First-principles data

| Formula | Case | Method | Remark | Result |
|---|---|---|---|---|
| Mg-doped rutile TiO<sub>2</sub> with 1 Mg replacing Ti and 1 O vacancy per 8 formula units | lowest-energy configuration found, (101) film epitaxially strained to SnO<sub>2</sub>, space group P1, ideal rutile axes, single domain at 0 K and constant strain | PBEsol | the same calculation in r2SCAN+rVV10 missed its lab check; for one orientation of the dopants; the cell is polar, so this may be a frozen ferroelectric's response; r2SCAN+rVV10 missed a lab check of how strain shifts anatase's soft mode; undoped rutile TiO2 comes out much too soft | polarisation response to a 1 MV/cm field normal to the film, in the more polarisable sense 9.58 μC/cm2; energy-storage density W at 1 MV/cm normal to the film in the softer sense 4.83 J/cm³ |
| amorphous SiO<sub>2</sub> with 1.4 free OH groups per nm² | one impact of a neutral 15 eV Ar atom, incident along the normal, aimed at a point 0.1 Å from the middle of the widest gap between the top atoms, on a line that passes 0.78 Å from O 3.4 Å below the top and 1.48 Å from Si 3.7 Å below the top, slab at 0 K, depths below the host's highest atom, negative above it | r2SCAN molecular dynamics | the total energy wasn't well conserved; one trajectory, not a mean; a learned potential made the glass | kinetic energy (KE) of the substrate atoms at a simulation time of 68.8 fs 5.21 eV; kinetic energy (KE) of the substrate atoms at a simulation time of 125.8 fs 5.04 eV; kinetic energy (KE) of the substrate atoms at a simulation time of 166.3 fs 5.68 eV; kinetic energy (KE) of the substrate atoms at a simulation time of 208.3 fs 5.61 eV; kinetic energy (KE) of the substrate atoms at a simulation time of 250.3 fs 5.50 eV; kinetic energy (KE) of the substrate atoms at a simulation time of 290.8 fs 4.47 eV |
| freestanding (001)-oriented HfO<sub>2</sub> thin film 6 cation layers thick, cut from the ferroelectric orthorhombic Pca2_1 phase | polar c direction, ε<sub>∥</sub> = -1.5% (biaxial), each 25 Å² cell carrying 1 extra OH⁻ on its positive surface and 1 extra H⁺ on its negative surface | r2SCAN on r2SCAN+rVV10 geometries | not checked against measurements | surface energy γ (mean of both faces, relative to the equally strained crystal and free H2O at 0 K) 1.4 J m-2; energy relative to the bulk monoclinic (P21/c) phase without strain and free H2O at 0 K 456.2 meV per cation; relative energy of the identically strained bulk counterpart (unstrained monoclinic P21/c bulk taken as zero) 93.3 meV per cation |
| amorphous InGaZnO<sub>4</sub> with 6.9 OH groups/nm² | - | r2SCAN on r2SCAN+rVV10 geometries | one small patch, and a learned potential made the glass; the surface is metastable, as it has a lower form | out-of-plane electronic dielectric constant at the center of a thin slab 4.0 |
| W(110) (clean surface) | ordered monolayer of the carboxylic acid C19H38O2 (R-COOH → RCOO* + ½ H2, R = octadecyl), packing density 3.54 molecules/nm², 1 per supercell | optB88-vdW on rev-vdW-DF2 geometries | this kind of calculation missed its lab check; such changes were mostly too negative; noisy by about 0.05 eV; a carboxylate has bent over, and binds through its carbon too | work function change upon coating -1.04 eV |
| indium gallium oxide (amorphous, 1 In per 2 Ga) | O atom (bonded to 3 Ga at 1.91 to 1.93 Å), pristine structure from quench run 2 | LAK on r2SCAN geometries | such values missed their lab check; a learned potential made the glass | nuclear quadrupole coupling constant C_Q of ¹⁷O 5.45 MHz |
| reaction IrCp(CO)2* + H* → Ir(CO)2* + CpH* on Ir(211) | - | harmonic transition-state theory on optB88-vdW//rev-vdW-DF2 | the same calculation in rev-vdW-DF2 missed its lab check on barriers; a pose with a barely broken bond is lower; the saddle is only one stage's, and another may be higher; DFT didn't follow the whole path | log10 of the forward rate constant in site⁻¹ s⁻¹ at 200 °C and unit coverages 2.9; log10 of the forward rate constant in site⁻¹ s⁻¹ at 300 °C and unit coverages 4.8; log10 of the forward rate constant in site⁻¹ s⁻¹ at 400 °C and unit coverages 6.1 |
| RuO4 adsorbed on AlN(0001), with NH2 on three in four of the top Al atoms and NH3 on the rest | coverage 1.00 per nm², intact | RPBE-D3//r2SCAN+rVV10 | not checked against measurements; the gap nearly closes, so it's sensitive to the cell and method; the slab has an unscreened polarization field | adsorption energy, negative when adsorption is favourable -0.54 eV |
| subsurface oxygen occupying an interstitial position in Si-terminated CoSi<sub>2</sub>(111) | 2.0 O atoms/nm², lowest-energy site 2.58–5.16 Å below the surface | r2SCAN+rVV10 on rescaled rev-vdW-DF2 geometries | the same calculation in rev-vdW-DF2 missed its lab check on pure metals; the thin clean slab is slightly more stable with its upper planes slid | energy change on absorbing O from H<sub>2</sub>O(g) and releasing H<sub>2</sub>(g) (negative if energetically favourable) 1.22 eV; ΔE relative to on-surface O 1.36 eV |
| adsorbate-free Mo (110) facet | C atom (bonded to 2 H and 2 C; one of 2 alike) of intact adsorbed Ru(EtCp)2, surface coverage 0.89 nm⁻² | r2SCAN on r2SCAN+rVV10 geometries | partly dissociated, with a bond stretched by over 18% | ground-state Bader charge of C 0.07 e; q<sub>Bader</sub>(C) with the core hole (hole charge included) -1.08 e; number of electrons gained by the adsorbate on core-hole formation from Bader analysis, which overestimates the charge transfer 0.72 |
| gaseous NbFCl | name: chlorofluoroniobium | ωB97M-V//ωB97X-D3(BJ) | a ground state's spin is unsure | E(anion, optimized) − E(anion, neutral geometry) -0.07 eV |
| amorphous In-Zn oxide (In:Zn = 1:1) | O atom (bonded to 1 In and 3 Zn; 3.56 Å from the defect) at interstitial H (charge -1; as H on metal; nearest metals Zn at 1.6 Å, In at 1.9 Å, Zn at 2.4 Å, Zn at 2.7 Å and In at 2.8 Å) | r2SCAN | not checked against measurements; a learned potential made the glass; usually not the lowest form at this charge; without the cell's charged background, about 0.2 eV higher per unit of positive charge; with the core hole its sign may differ | initial-state contribution to the O 1s binding energy shift from the average over O atoms in the defect-free film 0.15 eV; O 1s binding energy shift without final-state effects, relative to the same atom in the absence of the defect 0.29 eV |
| niobium-doped R3m InGaZnO<sub>4</sub> with a dopant concentration of 1.4×10²¹ cm⁻³ (11.1% of the gallium sites) | crystal with separate Ga and Zn layers, neutral dopants in a periodic supercell, undoped r2SCAN lattice parameters, C<sub>s</sub> site symmetry, without SOC | HSE06 on r2SCAN geometries | not checked against measurements; another form is close in energy, and other methods may prefer it | dopant scattering strength for electrons 1.51 eV from the band edge at scattering vector 0.73 Å⁻¹, as rms matrix element times cell volume 50 eV Å³ |
| *HCO → *CO + *H over Ru(10-11) | - | harmonic transition-state theory on RPBE//rev-vdW-DF2 | - | log10 of the forward rate coefficient in s⁻¹ at 200 °C 9.1; log10 of the forward rate coefficient in s⁻¹ at 300 °C 9.9; log10 of the forward rate coefficient in s⁻¹ at 400 °C 10.5; log10 of the site-normalized backward rate constant in s⁻¹ at unit coverages, 300 °C 0.9 |
| S_Si substitutional defect at the (112) symmetric [1-10]-tilt grain boundary in C11b MoSi<sub>2</sub> | solute swapped for a Si atom 1.1 Å from the plane of the boundary, one per 0.82 nm² of boundary area | r2SCAN | not checked against measurements | energy of the segregated solute minus that of the solute on a substitutional site in bulk MoSi<sub>2</sub> -1.11 eV |
| bare α-Al<sub>2</sub>O<sub>3</sub> (0001) substrate | Cl atom (bonded to Al of the surface; Cl-surface Al 2.13 Å) of the adsorbed product of the step HfCl3* → HfCl2* + Cl* (earlier: HfCl4 dissociates at its bond to Cl), surface coverage 0.73 nm⁻² | r2SCAN ΔSCF on r2SCAN+rVV10 geometries | not checked against measurements; the product may have lower forms | chemical shift ΔE<sub>b</sub> of the chlorine 2p3/2 binding energy relative to chlorine bonded to hafnium in HfCl<sub>4</sub> vapour -3.01 eV; Cl 2p3/2 CLS in the initial-state approximation, relative to Cl bonded to Hf in isolated HfCl<sub>4</sub> molecules -2.55 eV; screening contribution to the Cl 2p3/2 binding energy shift with respect to Cl bound to Hf in gaseous HfCl<sub>4</sub> -0.46 eV |